Within r2SCAN+SOC, a (001)-cut slab of CoPt (ca. 7 Å thick, outermost platinum exchanged for palladium) is found to have a workfunction of 4.93 eV.
Sn substituting for In (site 3 of 6) in In6AlAs4Sb3 in Cm (1 in 18) was studied in r2SCAN+rVV10 (remark: doubtful), where its substitution energy E_sub equals 0.91 eV.
A sheet of TaSn3S6Se2 was studied in r2SCAN (remark: doubtful), where its workfunction equals 5.47 eV.
Within optPBE-vdW, Zr8Cr3Pt in C222, orthorhombic is found to have a near-Fermi-level density of states (DOS, window half-width ≈ 0.4 eV) of 1.406 states/eV per atom, an electron spin polarization in an energy window around EF of -1.32 % and a highest spin magnetic moment among all atomic sites of 1.429 Bohr magnetons.
Within r2SCAN, a (101)-cut slab of CuGa2Te4 (thickness t ≈ 10 Å (ordered-cell indices)) is found to have a calculated band gap of 0.00 eV.
CsFe2Sb2 in I4/mmm, tetragonal was studied in TM (remark: doubtful: the cells may differ in a second way, such as a distortion that only some of them made, so their differences needn't come from the stated change), where its net spin moment equals 0.77 μB/atom.
VFe2Pt9 in P4/mmm was studied in SOGGA11, where its near-Fermi-level density of states (DOS, window half-width ≈ 0.4 eV) equals 1.168 states/eV per atom, its electron spin polarization in an energy window around EF equals -21.95 % and its highest spin magnetic moment among all atomic sites equals 3.301 Bohr magnetons.
A sheet of Ag2HfCl6 in P-31m (3 layers) was studied in rVV10, where its conduction band minimum below the vacuum level equals 4.53 eV.